Computed values

| formula | space group | method | mean W-site bond distance (CN = 6) [Å] |
|---|---|---|---|
| Hf3Ti2WN6 | Pm | PBEsol | 2.192 |
| W4SSe7 | Pm | PBE+D3(BJ) | 2.518 |
| WZrS₄ | P2/m, #10 | rVV10 | 2.473 |
| WZrMoHfO₈ | P2, #3 | PBEsol | 1.979 |
| ZrWSe4 | P2/m | PBE+D3(BJ) | 2.574 |
| WSnGe2O8 | P2/m | PBEsol | 2.017 |
| WTa₃Hf₂C₆ | Cm, #8 | PBE | 2.246 |
| WSSe | P2/m, #10 | rev-vdW-DF2 | 2.497 |
| WBaP₂O₈ | C2/m, #12 | PBEsol | 2.003 |
| W₂Nb₂Se₅Te₃ | Pm, #6 | r2SCAN+D3(BJ) | 2.637 |
| WSnS₄ | P2/m, #10 | r2SCAN+rVV10 | 2.421 |
| W₂NbHfO₈ | C2/m, #12 | PBE | 2.029 |
| W₂GeSiO₈ | C2/m, #12 | r2SCAN | 2.030 |
| Ta3WO8 | P2/m | PBE | 2.055 |
| PtWS₂Se₂ | P2/m, #10 | rVV10 | 2.494 |
| Ta2W2S5Se3 | Pm | PBE+D3(BJ) | 2.464 |